Crystal, Symmetry, System, Method, Result
Ir3Rh, Fmmm, -, r²SCAN+SOC, N(E) within ~0.4 eV of EF 0.982 states/eV per atom
(101)-oriented RuTa3W2 surface, P4/mmm, 12.1-Å-thick slab, PBEsol, N(E) within ~0.2 eV of EF 0.706 states/eV per atom